Simulation summary

crystal & space group & method & result \\
\hline
Cl1 I2 Na3 & #71 & HSE06 & theoretical minimum vertical gap between the valence and conduction bands 4.67 eV; bandgap calculated with spin–orbit coupling (SOC) 4.45 eV; theoretical direct gap E$_{g}$,dir with spin-orbit coupling included 4.45 eV \\
AgRhSe$_{2}$ (silver rhodium selenide) & #12 & HSE06 & theoretical minimum vertical gap between the valence and conduction bands 1.03 eV; bandgap calculated with spin–orbit coupling (SOC) 0.73 eV \\
Y$_{3}$Ga$_{5}$TiO$_{14}$ (yttrium gallium titanium oxide) & #150 & r2SCAN & theoretical minimum vertical gap between the valence and conduction bands 3.68 eV \\
Ca$_{3}$Cd$_{3}$PdO$_{8}$ (calcium cadmium palladium oxide) & #166 & HSE06 & theoretical minimum vertical gap between the valence and conduction bands 3.59 eV; bandgap calculated with spin–orbit coupling (SOC) 3.08 eV \\